Simulation summary

elementary step *EtCp + *O → *cyclo[C(CHCH3)CHCHCHCH] + *OH over Ru(10-11) by harmonic transition-state theory on rev-vdW-DF2 (remark: this method missed its lab check on barriers) → log10 of the forward rate constant in s⁻¹ at 200 °C, per site at unit coverages 1.4, log10 of the forward rate constant in s⁻¹ at 300 °C, per site at unit coverages 3.5, log10 of the forward rate constant in s⁻¹ at 400 °C, per site at unit coverages 5.0, log10 of the reverse rate coefficient in s⁻¹ per surface site at 300 °C, for unit coverages of the reacting species 3.0
the reaction CCHCHO* + O* → CCHCO* + OH* on Co(0001) by harmonic transition-state theory on optB88-vdW//rev-vdW-DF2 (remark: the same calculation in rev-vdW-DF2 missed its lab check on barriers) → log10 of the forward rate constant in s⁻¹ at 200 °C, per site at unit coverages -1.9, log10 of the forward rate constant in s⁻¹ at 300 °C, per site at unit coverages 0.6, log10 of the forward rate constant in s⁻¹ at 400 °C, per site at unit coverages 2.4, log10 of the reverse rate coefficient in s⁻¹ per surface site at 300 °C, for unit coverages of the reacting species 4.0
the reaction MoH2Cp2* → MoH2(cyclo[CCHCHCHCH])(Cp)* + H* on Mo(110) precovered with 4.6 NH per nm², 1.75 nm² cell by harmonic transition-state theory on optB88-vdW//rev-vdW-DF2 (remark: the same calculation in rev-vdW-DF2 missed its lab check on clean surfaces' barriers; may be too fast, as any rise to the separated fragments isn't counted) → log10 of the forward rate coefficient in s⁻¹ at 200 °C 2.1, log10 of the forward rate coefficient in s⁻¹ at 300 °C 4.1, log10 of the forward rate coefficient in s⁻¹ at 400 °C 5.5, log10(reaction probability per collision from the gas) at 300 °C, site blocking by the layer ignored 0.0
Ni(C2H4)Cl* fragmentation step giving NiCl* + C2H4* on a NiAl(110) slab with an Al/Ni mixed termination by harmonic transition-state theory on rev-vdW-DF2 (remark: this method missed its lab check on barriers; only an estimate, as no saddle converged) → log10 of the forward rate coefficient in s⁻¹ at 200 °C 4.2, log10 of the forward rate coefficient in s⁻¹ at 300 °C 6.0, log10 of the forward rate coefficient in s⁻¹ at 400 °C 7.2, log10 of the reverse rate coefficient in s⁻¹ per surface site at 300 °C, for unit coverages of the reacting species 12.0
SiICH2CHCH2* → CH2CHCH2* + SiI* on Si-terminated NiSi2(111) by harmonic transition-state theory on RPBE//rev-vdW-DF2 (remark: no saddle, as the path falls straight to the products) → log10 of the forward rate coefficient in s⁻¹ at 200 °C 8.5, log10 of the forward rate coefficient in s⁻¹ at 300 °C 9.5, log10 of the forward rate coefficient in s⁻¹ at 400 °C 10.2, log10 of the reverse rate coefficient in s⁻¹ per surface site at 300 °C, for unit coverages of the reacting species 11.9
the reaction CH3C(CH)N* → CH3C(C)N* + H* on Al-terminated Al3Ta(110) by harmonic transition-state theory on rev-vdW-DF2 (remark: this method missed its lab check on barriers; no saddle, as the path falls straight to the products) → log10 of the forward rate coefficient in s⁻¹ at 200 °C -2.3, log10 of the forward rate coefficient in s⁻¹ at 300 °C 0.2, log10 of the forward rate coefficient in s⁻¹ at 400 °C 1.9, log10 of the reverse rate coefficient in s⁻¹ per surface site at 300 °C, for unit coverages of the reacting species 3.4
decomposition of adsorbed star-like C4 to adsorbed CCC and an adsorbed C atom over Ir(211), star-C4: three bare carbon atoms around a fourth by harmonic transition-state theory on r²SCAN+rVV10//rev-vdW-DF2 (remark: the same calculation in rev-vdW-DF2 missed its lab check on barriers; the surface itself rearranges) → log10 of the forward rate coefficient in s⁻¹ at 200 °C 7.0, log10 of the forward rate coefficient in s⁻¹ at 300 °C 8.2, log10 of the forward rate coefficient in s⁻¹ at 400 °C 9.1
dissociation of adsorbed CH2CHCHC into adsorbed CHCHCHC and H on Rh(111) by harmonic transition-state theory on r²SCAN+rVV10//rev-vdW-DF2 (remark: the same calculation in rev-vdW-DF2 missed its lab check on barriers; the slab's lower magnetic state isn't used) → log10 of the forward rate coefficient in s⁻¹ at 200 °C 8.1, log10 of the forward rate coefficient in s⁻¹ at 300 °C 8.9, log10 of the forward rate coefficient in s⁻¹ at 400 °C 9.5, log10 of the reverse rate coefficient in s⁻¹ per surface site at 300 °C, for unit coverages of the reacting species 6.7
Al(C2H5)2* + RuCl2(CO)3* -> Al(C2H5)2Cl* + RuCl(CO)3* on Al-terminated RuAl (100) by harmonic transition-state theory on optB88-vdW//rev-vdW-DF2 (remark: the same calculation in rev-vdW-DF2 missed its lab check on barriers; close to its periodic image, so may depend on the cell's size; no saddle, as the path falls straight to the products) → log10 of the forward rate constant in s⁻¹ at 200 °C, per site at unit coverages 7.7, log10 of the forward rate constant in s⁻¹ at 300 °C, per site at unit coverages 8.2, log10 of the forward rate constant in s⁻¹ at 400 °C, per site at unit coverages 8.6, log10 of the reverse rate coefficient in s⁻¹ per surface site at 300 °C, for unit coverages of the reacting species -0.9
AlBr2* ⟶ AlBr* + Br* at the Al-terminated (110) facet of γ-phase TiAl by harmonic transition-state theory on r²SCAN+rVV10//rev-vdW-DF2 (remark: the same calculation in rev-vdW-DF2 missed its lab check on barriers; the slab's lower magnetic state isn't used) → log10 of the forward rate coefficient in s⁻¹ at 200 °C 9.0, log10 of the forward rate coefficient in s⁻¹ at 300 °C 9.6, log10 of the forward rate coefficient in s⁻¹ at 400 °C 10.0, log10 of the reverse rate coefficient in s⁻¹ per surface site at 300 °C, for unit coverages of the reacting species 11.5
SiH2CH2CHCH2* fragmentation step giving CH2CHCH2* + SiH2* on a NiSi(111) slab with an Ni/Si mixed termination by harmonic transition-state theory on r²SCAN+rVV10//rev-vdW-DF2 (remark: the same calculation in rev-vdW-DF2 missed its lab check on barriers) → log10 of the forward rate coefficient in s⁻¹ at 200 °C 3.9, log10 of the forward rate coefficient in s⁻¹ at 300 °C 5.4, log10 of the forward rate coefficient in s⁻¹ at 400 °C 6.4, log10 of the reverse rate coefficient in s⁻¹ per surface site at 300 °C, for unit coverages of the reacting species 0.0
bond-breaking step that turns adsorbed CH4 into adsorbed CH3 plus hydrogen adatom on Al/Ir-terminated IrAl(110) by harmonic transition-state theory on RPBE//rev-vdW-DF2 → log10 of the forward rate coefficient in s⁻¹ at 200 °C 1.8, log10 of the forward rate coefficient in s⁻¹ at 300 °C 3.3, log10 of the forward rate coefficient in s⁻¹ at 400 °C 4.4, log10 of the reverse rate coefficient in s⁻¹ per surface site at 300 °C, for unit coverages of the reacting species 6.1, log10 γ at 300 °C, γ = reaction probability per gas-surface collision -9.9
surface reaction Ta(NH3)I5(a) → Ta(NH2)I5(a) + H(a) on the N termination of ε-TaN(10-11) by harmonic transition-state theory on RPBE//rev-vdW-DF2 (remark: further bonds break past the saddle) → log10 of the forward rate coefficient in s⁻¹ at 200 °C 10.4, log10 of the forward rate coefficient in s⁻¹ at 300 °C 10.8, log10 of the forward rate coefficient in s⁻¹ at 400 °C 11.1, log10 of the reverse rate coefficient in s⁻¹ per surface site at 300 °C, for unit coverages of the reacting species 0.6
the reaction (Cp)* → cyclo[CCHCHCHCH]* + H* on Si-terminated TaSi2(10-12) by harmonic transition-state theory on optB88-vdW//rev-vdW-DF2 (remark: the same calculation in rev-vdW-DF2 missed its lab check on barriers) → log10 of the forward rate coefficient in s⁻¹ at 200 °C 4.4, log10 of the forward rate coefficient in s⁻¹ at 300 °C 6.0, log10 of the forward rate coefficient in s⁻¹ at 400 °C 7.2, log10 of the reverse rate coefficient in s⁻¹ per surface site at 300 °C, for unit coverages of the reacting species 3.3
elementary step MoO(NH3)(OH)* → MoO(NH3)* + OH* on the Mo/N termination of β-Mo2N(001) by harmonic transition-state theory on optB88-vdW//rev-vdW-DF2 (remark: the same calculation in rev-vdW-DF2 missed its lab check on barriers) → log10 of the forward rate coefficient in s⁻¹ at 200 °C 2.8, log10 of the forward rate coefficient in s⁻¹ at 300 °C 4.5, log10 of the forward rate coefficient in s⁻¹ at 400 °C 5.7, log10 of the reverse rate coefficient in s⁻¹ per surface site at 300 °C, for unit coverages of the reacting species 12.5
NH2NH* fragmentation step giving NH2* + NH* on a TiN(100) slab with an N/Ti mixed termination by harmonic transition-state theory on rev-vdW-DF2 (remark: this method missed its lab check on barriers) → log10 of the forward rate coefficient in s⁻¹ at 200 °C 4.9, log10 of the forward rate coefficient in s⁻¹ at 300 °C 6.4, log10 of the forward rate coefficient in s⁻¹ at 400 °C 7.5, log10 of the reverse rate coefficient in s⁻¹ per surface site at 300 °C, for unit coverages of the reacting species -1.2
surface decomposition of CH3CH* to CH2CH* + H* on the Si termination of CoSi2(111) by harmonic transition-state theory on r²SCAN+rVV10//rev-vdW-DF2 (remark: the same calculation in rev-vdW-DF2 missed its lab check on barriers) → log10 of the forward rate coefficient in s⁻¹ at 200 °C 3.0, log10 of the forward rate coefficient in s⁻¹ at 300 °C 4.7, log10 of the forward rate coefficient in s⁻¹ at 400 °C 5.9, log10 of the reverse rate coefficient in s⁻¹ per surface site at 300 °C, for unit coverages of the reacting species 2.7
bond-breaking step that turns adsorbed CH3CCCCH3 into adsorbed CH3CCCCH2 plus hydrogen adatom on Al/Rh-terminated RhAl(110) by harmonic transition-state theory on optB88-vdW//rev-vdW-DF2 (remark: the same calculation in rev-vdW-DF2 missed its lab check on barriers) → log10 of the forward rate coefficient in s⁻¹ at 200 °C 5.1, log10 of the forward rate coefficient in s⁻¹ at 300 °C 6.4, log10 of the forward rate coefficient in s⁻¹ at 400 °C 7.4, log10 of the reverse rate coefficient in s⁻¹ per surface site at 300 °C, for unit coverages of the reacting species 5.4
W(CH3NCH2)* → W* + CH3NCH2* step on silicon-terminated tetragonal WSi2(112) by harmonic transition-state theory on r²SCAN+rVV10//rev-vdW-DF2 (remark: the same calculation in rev-vdW-DF2 missed its lab check on barriers; an earlier saddle may be higher) → log10 of the forward rate coefficient in s⁻¹ at 200 °C -4.4, log10 of the forward rate coefficient in s⁻¹ at 300 °C -1.3, log10 of the forward rate coefficient in s⁻¹ at 400 °C 0.9
SiClN(CH3)2* → N(CH3)2* + SiCl* on the Si-terminated TiSi(210) surface (b < c < a) by harmonic transition-state theory on optB88-vdW//rev-vdW-DF2 (remark: the same calculation in rev-vdW-DF2 missed its lab check on barriers; the saddle has no imaginary mode on a rigid slab) → log10 of the forward rate coefficient in s⁻¹ at 200 °C 3.3, log10 of the forward rate coefficient in s⁻¹ at 300 °C 5.2, log10 of the forward rate coefficient in s⁻¹ at 400 °C 6.5, log10 of the reverse rate coefficient in s⁻¹ per surface site at 300 °C, for unit coverages of the reacting species 9.5
Al(C2H5)3I* fragmentation step giving Al(C2H5)2I* + C2H5* on an Al3Sc(111) slab with an Al/Sc mixed termination by harmonic transition-state theory on r²SCAN+rVV10//rev-vdW-DF2 (remark: the same calculation in rev-vdW-DF2 missed its lab check on barriers; no saddle, as the path falls straight to the products) → log10 of the forward rate coefficient in s⁻¹ at 200 °C 7.3, log10 of the forward rate coefficient in s⁻¹ at 300 °C 8.1, log10 of the forward rate coefficient in s⁻¹ at 400 °C 8.6
SiBr2I(ads) → SiBr2(ads) + I(ads) on Si-terminated tetragonal MoSi2(112) by harmonic transition-state theory on RPBE//rev-vdW-DF2 (remark: the saddle is mainly another motion than the bond's breaking) → log10 of the forward rate coefficient in s⁻¹ at 200 °C 8.3, log10 of the forward rate coefficient in s⁻¹ at 300 °C 9.0, log10 of the forward rate coefficient in s⁻¹ at 400 °C 9.5, log10 of the reverse rate coefficient in s⁻¹ per surface site at 300 °C, for unit coverages of the reacting species 6.3
fragmentation of SiH2N(C(CH3)(NCH(CH3)2))(CH(CH3)2) adsorbed on Cu(111) into the surface species SiH2 and N,N'-diisopropylacetamidinate, iPr-amd: N,N'-diisopropylacetamidinate by harmonic transition-state theory on rev-vdW-DF2 (remark: this method missed its lab check on barriers) → log10 of the forward rate coefficient in s⁻¹ at 200 °C 4.5, log10 of the forward rate coefficient in s⁻¹ at 300 °C 5.8, log10 of the forward rate coefficient in s⁻¹ at 400 °C 6.7, log10 of the reverse rate coefficient in s⁻¹ per surface site at 300 °C, for unit coverages of the reacting species 9.9
bond-breaking step that turns adsorbed AlHCl2 into adsorbed AlHCl plus chlorine adatom on Al/Co-terminated CoAl(110) by harmonic transition-state theory on r²SCAN+rVV10//rev-vdW-DF2 (remark: the same calculation in rev-vdW-DF2 missed its lab check on barriers; the slab's lower magnetic state isn't used) → log10 of the forward rate coefficient in s⁻¹ at 200 °C 12.0, log10 of the forward rate coefficient in s⁻¹ at 300 °C 12.1, log10 of the forward rate coefficient in s⁻¹ at 400 °C 12.2, log10 of the reverse rate coefficient in s⁻¹ per surface site at 300 °C, for unit coverages of the reacting species 8.1, log10 γ at 300 °C, γ = reaction probability per gas-surface collision 0.0
elementary step Ni(CH2CHCH2)(CH2CHCH)* + * → Ni(CH2CHCH2)* + CH2CHCH* on Ni(111) by harmonic transition-state theory on r²SCAN+rVV10//rev-vdW-DF2 (remark: the same calculation in rev-vdW-DF2 missed its lab check on barriers; the saddle has no imaginary mode on a rigid slab) → log10 of the forward rate coefficient in s⁻¹ at 200 °C 8.3, log10 of the forward rate coefficient in s⁻¹ at 300 °C 8.9, log10 of the forward rate coefficient in s⁻¹ at 400 °C 9.4, log10 of the reverse rate coefficient in s⁻¹ per surface site at 300 °C, for unit coverages of the reacting species 12.1
SiF3CH3* ⟶ SiF2CH3* + F* at the Ni-terminated (100) facet of δ-phase Ni2Si (lattice constants b < a < c) by harmonic transition-state theory on RPBE//rev-vdW-DF2 (remark: the saddle is mainly another motion than the bond's breaking; the reactant is unbound in this method, so this means little) → log10 of the forward rate coefficient in s⁻¹ at 200 °C -0.9, log10 of the forward rate coefficient in s⁻¹ at 300 °C 1.4, log10 of the forward rate coefficient in s⁻¹ at 400 °C 3.0
SiClI2* dissociation to SiI2* + Cl* over the Ru/Si-terminated CsCl-type RuSi(110) slab by harmonic transition-state theory on RPBE//rev-vdW-DF2 (remark: the saddle is mainly another motion than the bond's breaking) → log10 of the forward rate coefficient in s⁻¹ at 200 °C 2.0, log10 of the forward rate coefficient in s⁻¹ at 300 °C 3.9, log10 of the forward rate coefficient in s⁻¹ at 400 °C 5.3, log10 of the reverse rate coefficient in s⁻¹ per surface site at 300 °C, for unit coverages of the reacting species 12.6
elementary step W(C2H5)Cl4* + * → WCl4* + C2H5* on W(110) by harmonic transition-state theory on RPBE//rev-vdW-DF2 (remark: only an estimate, as no saddle converged) → log10 of the forward rate coefficient in s⁻¹ at 200 °C 6.7, log10 of the forward rate coefficient in s⁻¹ at 300 °C 7.7, log10 of the forward rate coefficient in s⁻¹ at 400 °C 8.4, log10 of the reverse rate coefficient in s⁻¹ per surface site at 300 °C, for unit coverages of the reacting species 4.0